First-principles data

Q: What does DD-r²SCANH give for Nb-site Al in t-lanthanum orthoniobate (on 1 of 8 sublattice sites)?
A: The net μ_spin per cell is 2 μB and the largest local magnetic moment (spin contribution) is 0.430 μB.

Q: What does LDA give for O-site S (next to 1 Ta) in O6Ta2V [C2/m, no. 12] (on 1 of 24 sublattice sites)?
A: The net μ_spin per cell is 12 μB and the largest local magnetic moment (spin contribution) is 2.712 μB.

Q: What does r²SCAN give for Al-site Pb in Ac2AlO6V [Fm-3m, no. 225] (on 1 of 4 sublattice sites)?
A: The net μ_spin per cell is 9 μB and the largest local magnetic moment (spin contribution) is 1.963 μB.

Task: estimate the mBEEF result for Y-site La in MnS4Y2 [I41/amd, no. 141] (on 1 of 8 sublattice sites).
Answer: net μ_spin per cell 20 μB and largest local magnetic moment (spin contribution) 4.475 μB